Simulation summary

According to r2SCAN shifted to the HSE06 gap, Be3WN4 (space group Pmn21) has a refractive index at long wavelengths of 2.45, an electronic permittivity of 5.99, a refractive index at 589 nm of 2.53, a birefringence at long wavelengths of 0.073, a birefringence at 589 nm of 0.083 and a Abbe number of 25.
At the r2SCAN+rVV10 level, orthorhombic ScTe5 (space group Cmcm) shows a wavelength (dip in reflectance) of 400 nm and a reflectance (dip in reflectance) of 31 %.
At the r2SCAN level, rhombohedral Ba2Sr6Ca3 (space group R-3m) shows an electrons per atom (filled shells, Ba 5p) of 6.0 and a band centre from the Fermi level (filled shells, Ba 5p) of -14.57 eV.
According to r2SCAN, monoclinic Ag2Au2Zn3 (space group C2/m) has a volume of 16 Å³/atom.
At the r2SCAN+U level, sigma-Ni2P2O7 (space group P21/c) shows a field gradient Vzz (Ni) of 3.63 ×10²¹ V/m², a field gradient's asymmetry (Ni) of 0.49, a quadrupole coupling size (Ni) of 14.2 MHz, a highest NQR line (Ni) of 7.38 MHz, a field gradient Vzz (P) of 6.24 ×10²¹ V/m² and a field gradient's asymmetry (P) of 0.20.
According to r2SCAN, hexagonal SrNi2Si (space group P63/mmc) has a states at the Fermi level per eV per atom of its element (Sr 4d) of 0.32, a states at the Fermi level per eV per atom of its element (Ni 3d) of 0.53 and a states at the Fermi level per eV per atom of its element (Si 3p) of 0.41.
According to r2SCAN, the 99Ru Mössbauer spectrum of TaRuPt2 (space group I4/mmm) has an isomer shift against Ru metal (Ru) of -0.27 mm/s, a quadrupole coupling (Ru) of -0.67 mm/s, a field gradient Vzz (Ru) of -8.63 ×10²¹ V/m² and a field gradient's asymmetry (Ru) of 0.00.
According to r2SCAN, cubic RhPSe (space group P213) has a mean electron mass of 1.30 m_e.
According to r2SCAN+U shifted to the HSE06 gap, trigonal MnSnVF6 (space group P-31c) has an onset of direct absorption at 1 per μm of 3.27 eV, a computed onset above band gap of 0.35 eV, an onset of direct absorption at 10 per μm of 4.66 eV, a direct absorption at 589 nm of 0.00 per μm and an efficiency of an ideal solar cell 0.5 μm thick by direct absorption of 2.2 %.
According to r2SCAN, tetragonal NbCuSi2 (space group P4/nmm) has a mean interband ε2 from 800 to 2500 nm of 21.
At the r2SCAN level, TiRhIrZn (space group F-43m) shows an electrons per atom (filled shells, Ti 3d) of 2.8, a band centre from the Fermi level (filled shells, Ti 3d) of -3.12 eV, an electrons per atom (filled shells, Rh 4d) of 8.4, a band centre from the Fermi level (filled shells, Rh 4d) of -3.25 eV, an electrons per atom (filled shells, Ir 5d) of 8.2 and a band centre from the Fermi level (filled shells, Ir 5d) of -3.41 eV.
According to r2SCAN, triclinic Ca2Nb2O7 (space group P-1) has an energy above hull of 62 meV/atom, a cohesive energy of 6.49 eV/atom and a density of 3.86 g/cm³. When Ca2Nb2O7 (phase not stated) is measured, the density is 4.39 g/cm³.
According to r2SCAN, monoclinic MnAu6Zn2 (space group C2/m) has a mean Bader charge (Mn) of 1.03 e, a mean Bader charge (Au) of -0.36 e and a mean Bader charge (Zn) of 0.58 e.
At the r2SCAN level, tetragonal Ga2MoO6 (space group P42/mnm) shows an electrons per atom (filled shells, O 2p) of 4.8 and a band centre from the valence band top (filled shells, O 2p) of -2.87 eV.
According to r2SCAN, hexagonal SrRh2Si (space group P63/mmc) has a plasma frequency of 3.19 eV, a rms Fermi velocity of 4.33 ×10⁵ m/s, a resistivity times mean free path of 22.6 ×10⁻¹⁶ Ω m², a lowest plasma frequency of 2.58 eV, a highest plasma frequency of 4.15 eV and a resistivity times mean free path along best axis of 13.9 ×10⁻¹⁶ Ω m².
According to r2SCAN+rVV10, monoclinic Ni2PtSe6 (space group C2/m) has a width of hyperbolic range of 0.00 eV and a mean interband ε2 from 800 to 2500 nm of 32.
According to r2SCAN+rVV10, monoclinic C13H16O3Si (space group Cc) has a nearest neighbours (H–C) of 1.08 Å, a nearest neighbours (C–O) of 1.21 Å, a nearest neighbours (C–C) of 1.35 Å and a nearest neighbours (Si–C) of 1.87 Å.
According to r2SCAN, hexagonal Ni2HfAl (space group P63/mmc) has a bulk modulus of 169 GPa.
According to r2SCAN, monoclinic La3Pt4Si2 (space group C2/m) has a plasma frequency of 2.96 eV, a rms Fermi velocity of 3.89 ×10⁵ m/s, a resistivity times mean free path of 24.7 ×10⁻¹⁶ Ω m², a lowest plasma frequency of 2.16 eV, a highest plasma frequency of 3.76 eV and a resistivity times mean free path along best axis of 17.0 ×10⁻¹⁶ Ω m².
At the r2SCAN level, tetragonal Sc2RuAu (space group P4/mmm) shows a states at Fermi level with spin-orbit coupling of 0.53 per eV per atom.
At the r2SCAN level, hexagonal Nb2Fe3Si (space group P63/mmc) shows a largest spin moment within a sphere of 2.29 μB and a best other order less best altermagnet of -246 meV per magnetic atom.
At the r2SCAN+rVV10 level, monoclinic La6Ge2Se3S (space group C2/m) shows a volume of 29 Å³/atom.
According to r2SCAN+rVV10, tetragonal (NH4)2CuCl4·2H2O (space group P42/mnm) has a gap slope with pressure of -89.9 meV/GPa, a computed gap slope with log volume of 2.35 eV, a computed least direct gap slope with log volume of 2.42 eV, a log moment slope with log volume of 0.06 and a hydrostatic bulk modulus of 26.2 GPa.
At the r2SCAN level, orthorhombic BaV2O5(SeO3) (space group Pnma) shows a nearest neighbours (V–O) of 1.59 Å, a nearest neighbours (Se–O) of 1.65 Å and a nearest neighbours (Ba–O) of 2.69 Å.